Simulation summary

formula  space group  system  functional  remark  result
trigonal BiO6Ru2  P-31m  Bi_i×, 27-atom cell, μi = μi(pure element)  optPBE-vdW  doubtful: it includes the strain energy of another functional's geometry  formation energy E_f 2.1 eV
Ca2PdH4  I4/mmm  -  DFT (r2SCAN)  -  lattice parameter a 3.550 Å; lattice parameter c 13.81 Å